r²SCAN run on La2PdAl (P4/mmm) finished: states at the Fermi level per eV per atom of its element (La 5d) = 0.54, states at the Fermi level per eV per atom of its element (La 4f) = 0.070, states at the Fermi level per eV per atom of its element (Pd 4d) = 0.14, states at the Fermi level per eV per atom of its element (Al 3p) = 0.36